Computed values

| compound | space group | system | method | remark | result |
|---|---|---|---|---|---|
| the reaction SiBr3Cl* → SiBr2Cl* + Br* on Mo/Si-terminated tetragonal MoSi2(110) | - | - | RPBE//rev-vdW-DF2 | the barrier may be too low, as DFT didn't follow the whole path | activation barrier from the adsorbed reactant 0.21 eV; energy of the transition state relative to the gas-phase reactant -0.72 eV |
| Hf0.5Zr0.5O2 in space group Pca2₁ (No. 29) | - | 0% biaxial strain relative to the polar phase's (101) plane, lowest-energy orientation for this phase, one Hf16Zr16O64 SQS cell | PBEsol | not checked against measurements | shortest edge of the pseudocubic cell 5.034 Å; middle edge of the pseudocubic cell 5.055 Å; longest edge of the pseudocubic cell 5.242 Å |
| Hf0.75Zr0.25O2:Al (Pca2₁, 12.5% cation-site substitution, 3.12% of O sites vacant for charge balance) | - | cell and ions relaxed to zero stress, single Hf21Zr7Al4O62 SQS cell | HSE06 on r2SCAN+rVV10 geometries | not checked against measurements | calculated band gap (counting any defect levels) 5.46 eV |
| α-tellurium dioxide | - | zinc interstitial | HSE06 | a lower state may be missing; the host's gap may be too narrow; this method missed its lab check | transition level above valence band (0/-2) 2.96 eV; transition level below conduction band (0/-2) 1.24 eV |
| bulk ScF3 | Pm-3m | etch reaction ScF3(s) + N2H4(g) → ScF3(N2H4)(g) | r2SCAN+rVV10 | - | overall reaction energy per atom removed 2.21 eV |
| amorphous In-Ga-Zn oxide (In:Ga:Zn = 1:3:2) | - | O atom (bonded to 2 Ga and 1 Zn; 3.50 Å from the defect) at interstitial H (charge -1; as H on metal; nearest metals In at 1.8 Å, In at 2.3 Å, Ga at 2.4 Å, Ga at 2.7 Å and Ga at 3.1 Å) | LAK on r2SCAN geometries | such values missed their lab check; a learned potential made the glass; usually not the lowest form at this charge; includes a lasting rearrangement of the glass | quadrupole coupling C_Q of ¹⁷O 4.61 MHz |
| one Cr atom adsorbed on 6% biaxially tensile-strained free-standing pristine monolayer 1H-MoS2 | - | at the top of the penetration barrier | r2SCAN+rVV10 | - | deformation energy of the sheet 3.25 eV |
| amorphous phase of In-Ga-Zn-O with 2:1:2 cation stoichiometry | - | O atom (bonded to 2 In and 2 Zn; 3.05 Å from the defect) at an O vacancy with one H 2.2 Å away (charge -1; as H on metal; the missing O was bonded to 3 In and 1 Ga; the metals nearest to the vacant site are Ga at 1.6 Å, In at 2.2 Å, In at 2.5 Å, In at 2.5 Å and Ga at 3.4 Å) | LAK on r2SCAN geometries | such values missed their lab check; a learned potential made the glass; it may ionize in a larger cell; metals trap two of the electrons, and in HSE06 such forms are almost never as stable as charge +1 | quadrupole coupling C_Q of ¹⁷O 1.25 MHz |
| P-4m2 phase of Si3Ge with thallium substituted for 3.12% of its germanium atoms (3.8×10²⁰ dopants per cm³) | - | ordered alloy, neutral dopants in a periodic supercell, undoped r2SCAN lattice parameters, without SOC | r²SCAN | not checked against measurements | spectral weight kept by the unfolded band (at the Fermi surface) 70 %; share of the band on Tl (at the Fermi surface) 8.6 %; share of the band on the replaced atom before doping (at the Fermi surface) 1.1 % |
| bixbyite indium oxide | #206 | phosphorus dopant on an oxygen site, charge +2, spin 1/2, about C1 symmetry, nucleus: O with 1 P at 1.61 Å and 2 In at 2.25 to 2.26 Å, 1.61 Å from the atom with the most spin | r2SCAN on HSE06 geometries | this charge is never the stable one; in a test radical the isotropic part was over 25% off the all-electron value | isotropic ¹⁷O hyperfine coupling a -18.9 MHz; axial ¹⁷O hyperfine coupling b (A∥ = a + 2b) -17.8 MHz |
| bare Si0.5Ge0.5(100), with buckled dimers (p(2×2)) | - | C atom (bonded to 3 H and Si; one of 3 alike) of intact adsorbed SiMe3(NMe2), coverage 0.82 per nm² | HSE06 ΔSCF on r2SCAN+rVV10 geometries | not checked against measurements; one random arrangement of the alloy | core-level C 1s binding-energy shift (relative to C bonded to 3 H and Si in gaseous SiMe3(NMe2)) -0.09 eV |
| a-InGaO (In:Ga = 2:1) | - | O atom (bonded to 2 In and 1 Ga; to 2 In and 2 Ga without the defect; 3.24 Å from the defect) at an O vacancy (charge 0; the missing O was bonded to 1 In and 2 Ga; nearest metals In at 1.8 Å, Ga at 1.8 Å, Ga at 2.7 Å, Ga at 3.0 Å and In at 3.6 Å) | r²SCAN | not checked against measurements; a learned potential made the glass; the structure isn't a minimum in HSE06; it may ionize in a larger cell; with the core hole its sign may differ | initial-state O 1s binding-energy shift (relative to its element's mean in the defect-free film) 0.08 eV; initial-state O 1s binding-energy shift (relative to the same atom without the defect) -0.39 eV |
| amorphous In-Ga-Zn oxide (In:Ga:Zn = 2:1:3) | - | H atom (neighbours Zn at 1.66 Å (which has 3 O), Zn at 1.78 Å (4 O), Zn at 1.86 Å (4 O); nearest O at 2.61 and 2.64 Å) at interstitial H (charge -1; as H on metal; nearest metals Zn at 1.7 Å, Zn at 1.8 Å, Zn at 1.9 Å, Ga at 3.5 Å and In at 3.5 Å) | r²SCAN | such values missed their lab check, which had only other elements; a learned potential made the glass; usually not the lowest form at this charge; includes a lasting rearrangement of the glass | quadrupole coupling C_Q of ²H -0.047 MHz; field-gradient asymmetry η 0.84 |
| SiMe3Cl adsorbed on Si(100)-(2×1), with one Br on each dimer atom | - | coverage 0.85 per nm², intact | ωB97M-V//r2SCAN+rVV10 | not checked against measurements | adsorption energy (negative if bound) -0.39 eV |
| a-GaZnO (Ga:Zn = 5:1) | - | Ga atom (bonded to 4 O; 3.81 Å from the defect) at an O vacancy holding one H (charge +1; as H on metal; the missing O was bonded to 3 Ga; nearest metals Ga at 1.6 Å, Ga at 1.9 Å, Ga at 2.3 Å, Ga at 3.2 Å and Ga at 3.6 Å) | HSE06 on r2SCAN geometries | such values missed their lab check; a learned potential made the glass; includes a lasting rearrangement of the glass | quadrupole coupling C_Q of ⁷¹Ga -14.8 MHz |
| N vacancy with added H near the interface of h-BN on monolayer MoS2 | - | 1.8 Å into the h-BN from interface 1 | HSE06+D3(BJ) | one site in one model; includes a wider rearrangement of the stack; its depth differs with its charge; not checked against measurements | passivation reaction energy (negative if exothermic) exchanging atoms with H2 molecules (Fermi level at mid-gap of monolayer MoS2) 0.07 eV |
| m-Hf0.5Zr0.5O2 (-111) slab in vacuum (P21/c, 6 cation layers) | - | Hf and Zr in alternate planes, with 2 H2O taken up on each face, doped with 1 Si for Hf per 44 Å² cell, dopants in the second cation layer at the face with the higher vacuum level before doping | r2SCAN+rVV10 | not checked against measurements; sensitive to the arrangement of H | change on doping in the vacuum-level step (face with the higher vacuum level before doping minus face with the lower vacuum level before doping) -0.67 eV |
| pristine (0001) facet of α-phase Al2O3 | - | C atom (bonded to O and Co; C-O 1.17 Å, C-Co 1.74 Å; one of 2 alike) of intact adsorbed dicobalt hexacarbonyl tert-butylacetylene, adsorbed at an areal density of 0.73/nm² | r2SCAN ΔSCF on r2SCAN+rVV10 geometries | its lab check passed, but had no case like this; a bond of the surface opens; less sure, as electrons probably drifted into a level that the hole pulls down | core-level C 1s binding energy (from the vacuum level of the adsorbate-free surface, calibrated to one measured line) 293.18 eV |
| fluorinated wurtzite-phase ZnO(10-10) carrying 11.9 F/nm² | - | surface O atom (bonded to 3 Zn; 2.7 Å below the adsorbate-free surface's top heavy atom) beside intact adsorbed hexafluoroacetylacetone (enol), adsorbed at an areal density of 0.75/nm² | r2SCAN on r2SCAN+rVV10 geometries | the surface is metastable, as it has a lower form; at best metastable, as a reacted form is lower; a bond of the surface opens | Bader charge of O (ground state) -1.25 e; Bader charge of O (with the core hole, counting its charge) -0.77 e |
| ruthenium dioxide | #136 | rutile-type, [100] uniaxial tension, all other stress components relaxed | r²SCAN | run without spin, though a magnetic state lies lower at the highest stress | strain energy (at 15% tensile strain) 102.8 meV/atom |
| TaF5···CH3SH precursor complex on the gas-phase protolysis pathway to Ta(CH3S)F4 + HF | - | spin-zero state | ωB97X-D3(BJ) | - | Ta-F distance (bond that the reaction breaks) 1.89 Å; Ta-F Mayer bond order (bond that the reaction breaks) 1.00; H-S distance (bond that the reaction breaks) 1.34 Å; H-S Mayer bond order (bond that the reaction breaks) 0.95; Ta-S distance (bond that the reaction forms) 2.70 Å; Ta-S Mayer bond order (bond that the reaction forms) 0.45 |
| wurtzite GaN | P63mc | Cd on Ga's site next to Mn on Ga's site, charge 0, spin 3/2, about Cs symmetry, nucleus: Cd with 4 N at 2.16 to 2.26 Å, part of the defect, 3.21 Å from the atom with the most spin | HSE06 | - | net spin on the atom (in its Voronoi cell) 0.002 electrons; net s spin on the atom (in its PAW sphere) 0.003 electrons; net p spin on the atom (in its PAW sphere) 0.001 electrons; net d spin on the atom (in its PAW sphere) -0.003 electrons |
| HZO | #7 | complex formed by a lanthanum dopant on a zirconium site and the oxygen vacancy, ordered phase of the alloy, minimum-energy defect configuration at each q | r²SCAN | not checked against measurements | transition level above valence band (0/-1) 3.80 eV; pressure coefficient of the transition level's height above the valence band (0/-1) 7 meV/GPa; pressure coefficient of the transition level's depth below the conduction band (0/-1) 6 meV/GPa |
| zinc blende Al0.75Sc0.25N with As on 4.17% of the anion sites | - | stress-free, one quasi-random Al36Sc12N46As2 cell | r2SCAN+rVV10 | not checked against measurements | energy relative to the wurtzite phase 106.8 meV per formula unit |
| reaction Al(N(CH3)2)2Cl* → Al(N(CH3)2)Cl* + N(CH3)2* on Al-terminated D023-ZrAl3(110) | - | - | rev-vdW-DF2 | this method missed its lab check | activation barrier from the adsorbed reactant 0.68 eV; energy of the transition state relative to the gas-phase reactant -2.33 eV |
| the reaction Pt(CH3)3(Cp)* → Pt(CH3)3* + (Cp)* on Si-terminated PtSi(011) (axes b < a < c) precovered with 2.5 H per nm² | - | 1.58 nm² cell | harmonic transition-state theory on r2SCAN+rVV10//rev-vdW-DF2 | the same calculation in rev-vdW-DF2 missed its lab check on clean surfaces' barriers; the path may rise further; any barrier to entering the layer is left out; only an estimate, as no saddle converged; may be too fast, as any rise to the separated fragments isn't counted | log10 of the reaction probability per collision from the gas (300 °C, if the layer doesn't block it) -0.1 |
| the reaction CH3O* → HCHO* + H* on Si/Ti-terminated Ti5Si3(0001) | - | - | RPBE//rev-vdW-DF2 | the program warned about an electronic state | activation barrier from the adsorbed reactant 1.04 eV |
| elementary step N2H4* + Cl* ⟶ NH2NH* + HCl* on Cl-precovered Ru(0001) at 5.9 Cl per nm² | - | 1.02 nm² surface supercell | harmonic transition-state theory on RPBE//rev-vdW-DF2 | - | log10 of the forward rate constant in s⁻¹ (200 °C, per site at unit coverages) -3.8; log10 of the forward rate constant in s⁻¹ (300 °C, per site at unit coverages) -0.8; log10 of the forward rate constant in s⁻¹ (400 °C, per site at unit coverages) 1.3; log10 of the backward rate constant in s⁻¹ (300 °C, per site at unit coverages) 6.7 |
| Ge(111), with one H on each top Ge atom | - | etch step (*Ge)GeF3 + HCl(g) → *GeH + GeClF3(g) (HCl breaking the last Ge-Ge back bond; once the site has reacted with 2 HF), 1.25 nm² cell | r2SCAN+rVV10 | not checked against measurements; may include the relief of strain in an etched pit | reaction energy (from the separated reactants to the separated products) 0.05 eV; reaction energy (from the separated reactants to the adsorbed products, before desorption) -0.28 eV; desorption energy of the gaseous product 0.33 eV |
| gaseous AlPhCl | - | name: chloro(phenyl)aluminium | G0W0@ωB97X-D3(BJ)//ωB97X-D3(BJ) | not checked against measurements | binding energy of occupied level 7 (counted from the highest, with levels of like energy grouped) 12.7 eV; binding energy of occupied level 8 (counted from the highest, with levels of like energy grouped) 13.5 eV; binding energy of occupied level 9 (counted from the highest, with levels of like energy grouped) 14.2 eV; binding energy of occupied level 10 (counted from the highest, with levels of like energy grouped) 14.5 eV; binding energy of occupied level 11 (counted from the highest, with levels of like energy grouped) 14.6 eV; binding energy of occupied level 12 (counted from the highest, with levels of like energy grouped) 15.1 eV |
| osmium monosilicide | #221 | suspended (100)-oriented film, 3.09 nm in thickness,, 21-atomic-layer slab with two Si-terminated surfaces | r²SCAN | this method missed its lab check on elements' work functions; magnetic here, unlike the bulk, perhaps spuriously | work function 5.25 eV |
| o-hafnium oxide | #29 | complex formed by a silicon dopant on a hafnium site and interstitial oxygen, charge +1, spin 1/2, about C1 symmetry, nucleus: O with 1 Si at 1.89 Å and 2 Hf at 2.09 to 2.17 Å, 2.39 Å from the atom with the most spin | HSE06 | the electron may be partly the host's own | principal ¹⁷O hyperfine value (smallest in size) 2.87 MHz; principal ¹⁷O hyperfine value (middle in size) 3.02 MHz; principal ¹⁷O hyperfine value (largest in size) -20.6 MHz; core-polarization part of the isotropic ¹⁷O hyperfine coupling 6.24 MHz |